DFT results

Compound; Symmetry; Case; Method; Remark; Equilibrium activation energy of diffusion by Si vacancies, from its most stable site (Ta-rich) [eV]; Equilibrium activation energy of diffusion by Si vacancies, from its most stable site (Si-rich) [eV]
hexagonal TaSi2; P6_222, hexagonal; solute Ni atoms, rich conditions defined by equilibrium with the elemental solids or by vacancy formation energies falling to zero, other intermetallic or compound phases disregarded; PBEsol on r2SCAN geometries; the same calculation in r2SCAN missed its lab check; 2.67; 3.69